Calculated properties

A surface Hf atom (bonded to 6 O and H; 1.6 Å below the adsorbate-free surface's top heavy atom) beside reacted SiH3Cl (split into SiH3 (on Hf and O) and Cl (on Hf)) on hydroxylated monoclinic HfO2(-111) surface (2.3 terminal OH/nm², 2.3 bridging OH/nm²) (coverage = 0.76/nm2) was studied in PBEsol ΔSCF on r²SCAN+rVV10 geometries (remark: its lab check passed, but had no case like this; its calibration, in a metal, may not carry over; other products may be lower; less sure for a transition metal in a compound), where its Hf 4f7/2 BE (vs. E_vac of the adsorbate-free surface, one-point calibration to experiment) equals 21.13 eV.